Computed values

ScAl2 [Fd-3m, No. 227], nitrogen interstitial defect paired with a missing scandium atom, in a hole beside the vacant site / r2SCAN (remark: not checked against measurements) / formation energy relative to that of another arrangement of the same pair: -0.29 eV / formation energy relative to the most stable N site in the extreme Al-rich limit, where a native defect has zero formation energy: 0.87 eV / formation energy relative to the most stable N site in the extreme Sc-rich limit, where a native defect has zero formation energy: 2.99 eV / formation energy relative to the most stable N site, at the midpoint of the chemical potential range: 1.93 eV